Compound & Case & Functional & Remark & Formation energy from the H-passivated site (charge +1) [eV] & Formation energy from the H-passivated site (charge 0) [eV] & Formation energy from the H-passivated site (charge -1) [eV] \\
\hline
germanium dangling bond back-bonded to three germanium atoms near the interface of GeO$_{2}$ with Ge(111) & Fermi level at the VBM of Ge, H$_{2}$ molecules as reference, 0.8 Å into Ge from interface 2 & r2SCAN & one site in one model; not checked against measurements & 1.18 & 0.79 & 0.76 \\